Computed values

Hf2NaN3 (space group Fddd) by r2SCAN → theoretical density 9.75 g cm⁻³, energy relative to competing phases 42 meV/atom, cohesive energy per atom 6.32 eV per atom
Cu2CdSi3Se8 (space group C2) by r2SCAN → theoretical density 4.73 g cm⁻³, energy relative to competing phases 55 meV/atom, cohesive energy per atom 3.52 eV per atom
Sc8Gd7SrHO15 (space group Cm) by HSE06 → theoretical density 5.27 g cm⁻³
Sr4Ta2S9 (space group P321) by r2SCAN → theoretical density 4.43 g cm⁻³, cohesive energy per atom 5.14 eV per atom
Nd5CSe4 (space group C2/m) by r2SCAN → theoretical density 6.88 g cm⁻³, energy relative to competing phases -3 meV/atom, electronic DOS g(EF) 0.38 per eV per atom
Ba6Ga2TeO12 (space group Fmmm) by r2SCAN+rVV10 → theoretical density 6.51 g cm⁻³, energy relative to competing phases 22 meV/atom, cohesive energy per atom 5.28 eV per atom
Zr8Sc12CsB4S18 (space group Pmm2) by r2SCAN+rVV10 → theoretical density 4.16 g cm⁻³, energy relative to competing phases 38 meV/atom, cohesive energy per atom 6.04 eV per atom, electronic DOS g(EF) 0.40 per eV per atom
CdRu3 (space group P-3m1) by r2SCAN → theoretical density 11.56 g cm⁻³, cohesive energy per atom 4.87 eV per atom, electronic DOS g(EF) 0.714 per eV per atom
Co10Pt20BP4 (space group P4/m) by r2SCAN → theoretical density 15.56 g cm⁻³, energy relative to competing phases 35 meV/atom, cohesive energy per atom 5.40 eV per atom, electronic DOS g(EF) 0.42 per eV per atom
PtCa2O4 (space group Pbam) by r2SCAN → theoretical density 6.42 g cm⁻³, cohesive energy per atom 5.24 eV per atom
TiCa4N4 (space group P-43n), nonmagnetic calculation by r2SCAN → theoretical density 3.28 g cm⁻³, cohesive energy per atom 4.85 eV per atom
GaSc2AuO5 (space group P-6m2) by r2SCAN → theoretical density 6.55 g cm⁻³, energy relative to competing phases 16 meV/atom, cohesive energy per atom 5.87 eV per atom
orthorhombic VSmO3 by r2SCAN+U → theoretical density 7.09 g cm⁻³, energy relative to competing phases -91 meV/atom [experiment: density 7.03 g/cm³ (perovskite, from unit-cell volume)]
CsTa14Si14N35 (space group P-6) by r2SCAN → theoretical density 7.04 g cm⁻³, energy relative to competing phases 50 meV/atom, cohesive energy per atom 6.64 eV per atom, electronic DOS g(EF) 0.19 per eV per atom
WLa2O6 (space group P21/c) by r2SCAN+U → theoretical density 7.54 g cm⁻³, energy relative to competing phases -46 meV/atom
SnSr3NaSe3 (space group I-43m) by r2SCAN → theoretical density 4.32 g cm⁻³, energy relative to competing phases 65 meV/atom, cohesive energy per atom 3.95 eV per atom
AlIn31CdCa15O64 (space group R3m) by r2SCAN → theoretical density 5.58 g cm⁻³, energy relative to competing phases 26 meV/atom, cohesive energy per atom 4.83 eV per atom
InTlP2 (space group R3m) by r2SCAN → theoretical density 5.94 g cm⁻³, energy relative to competing phases 103 meV/atom, cohesive energy per atom 2.93 eV per atom
ordered Sn0.5Si0.5O2 (space group I41/amd) by r2SCAN+rVV10 → theoretical density 5.55 g cm⁻³, cohesive energy per atom 5.65 eV per atom
PdPbGe (space group P213) by r2SCAN → theoretical density 9.50 g cm⁻³, energy relative to competing phases 160 meV/atom, cohesive energy per atom 3.71 eV per atom, electronic DOS g(EF) 0.45 per eV per atom
GaReW3 (space group P4/nmm) by r2SCAN → theoretical density 17.53 g cm⁻³, energy relative to competing phases -4 meV/atom, cohesive energy per atom 6.91 eV per atom, electronic DOS g(EF) 0.32 per eV per atom
ordered K1.75Li0.25Pb2O3 (space group P1) by r2SCAN → theoretical density 5.87 g cm⁻³, energy relative to competing phases 27 meV/atom, cohesive energy per atom 3.68 eV per atom
tricalcium borate (space group R-3c) by r2SCAN → theoretical density 3.13 g cm⁻³, energy relative to competing phases -52 meV/atom, cohesive energy per atom 6.39 eV per atom [experiment: density 3.1 g/cm³ (takedaite, measured specific gravity)]
Zr2Hf2SrLi6N8 (space group R-3m) by r2SCAN → theoretical density 6.25 g cm⁻³, energy relative to competing phases 7 meV/atom, cohesive energy per atom 5.27 eV per atom